Calculated properties

Within DFT (r2SCAN), an O atom (bonded to 1 In and 2 Ga; to 1 In, 1 Ga and 1 Zn without the defect; 2.53 Å from the defect) at an O vacancy holding one H (charge -1; as H on metal; the missing O was bonded to 1 In, 2 Ga and 1 Zn; nearest metals Zn at 1.8 Å, Ga at 2.2 Å, Ga at 2.4 Å, In at 2.5 Å and Ga at 2.9 Å) in InGaZnO4 (amorphous) (remark: such values missed their lab check; a learned potential made the glass; it may ionize in a larger cell; metals trap two of the electrons, and in HSE06 such forms are almost never as stable as charge +1; includes a lasting rearrangement of the glass) is found to have a ¹⁷O quadrupole coupling constant (C_Q) of 3.86 MHz and an asymmetry parameter η of the electric field gradient tensor of 0.12. An O atom (bonded to 1 In and 3 Zn at 1.89 to 2.14 Å) in amorphous In-Ga-Zn oxide (In:Ga:Zn = 4:2:3) (defect-free, quenched sample 4) was studied in DFT (r2SCAN) (remark: such values missed their lab check; a learned potential made the glass), where its ¹⁷O quadrupole coupling constant (C_Q) equals -1.96 MHz and its asymmetry parameter η of the electric field gradient tensor equals 0.10. An O atom (bonded to 3 In and 1 Ga; 3.33 Å from the defect) at an O vacancy holding two H (charge 0; as two H on metals; the missing O was bonded to 3 In and 1 Zn; nearest metals In at 2.0 Å, In at 2.2 Å, In at 2.3 Å, Zn at 3.1 Å and Ga at 3.6 Å) in a-InGaZnO (In:Ga:Zn = 2:1:1) was studied in DFT (r2SCAN) (remark: such values missed their lab check; a learned potential made the glass), where its ¹⁷O quadrupole coupling constant (C_Q) equals -2.62 MHz and its asymmetry parameter η of the electric field gradient tensor equals 0.49. Within LAK on r2SCAN geometries, an O atom (bonded to 3 Ga; 1.80 Å from the defect) at interstitial H (charge -1; as a hydroxyl; nearest metals Ga at 2.4 Å, Ga at 2.6 Å, Ga at 2.7 Å, Ga at 2.8 Å and Ga at 2.9 Å) in Ga2O3 (amorphous) (remark: such values missed their lab check; a learned potential made the glass; metals trap two of the electrons, and in HSE06 such forms are almost never as stable as charge +1; includes a lasting rearrangement of the glass; the sign means little, as η is near 1) is found to have a ¹⁷O quadrupole coupling constant (C_Q) of -4.52 MHz. An O atom (bonded to 1 In, 1 Ga and 1 Zn at 1.88 to 2.15 Å) in a-InGaZnO (In:Ga:Zn = 1:1:2) (defect-free quenched configuration #3) was studied in LAK on r2SCAN geometries (remark: such values missed their lab check; a learned potential made the glass), where its ¹⁷O quadrupole coupling constant (C_Q) equals 3.66 MHz. Within HSE06 on r2SCAN geometries, an O atom (bonded to 1 In, 2 Ga and 1 Zn; 3.93 Å from the defect) at an O vacancy holding one H (charge +1; as H on metal; the missing O was bonded to 3 Ga; nearest metals Ga at 1.9 Å, Ga at 2.3 Å, Ga at 2.3 Å, Zn at 2.5 Å and Ga at 3.4 Å) in amorphous In-Ga-Zn oxide (In:Ga:Zn = 1:2:1) (remark: such values missed their lab check; a learned potential made the glass) is found to have a ¹⁷O quadrupole coupling constant (C_Q) of 3.11 MHz. An O atom (bonded to 3 In and 1 Zn; 2.53 Å from the defect) at interstitial H (charge +1; as a hydroxyl; nearest metals Zn at 2.4 Å, In at 2.5 Å, In at 2.6 Å, In at 2.7 Å and In at 2.7 Å) in a-InGaZnO (In:Ga:Zn = 4:1:1) was studied in LAK on r2SCAN geometries (remark: such values missed their lab check; a learned potential made the glass), where its ¹⁷O quadrupole coupling constant (C_Q) equals 3.76 MHz. An O atom (bonded to 1 In, 1 Ga and 1 Zn; 2.80 Å from the defect) at interstitial H (charge -1; as a hydroxyl; nearest metals Zn at 2.5 Å, In at 2.7 Å, Ga at 2.7 Å, Ga at 2.9 Å and Ga at 3.0 Å) in a-InGaZnO (In:Ga:Zn = 2:1:2) was studied in LAK on r2SCAN geometries (remark: such values missed their lab check; a learned potential made the glass; it may ionize in a larger cell; metals trap two of the electrons, and in HSE06 such forms are almost never as stable as charge +1; includes a lasting rearrangement of the glass), where its ¹⁷O quadrupole coupling constant (C_Q) equals 3.59 MHz.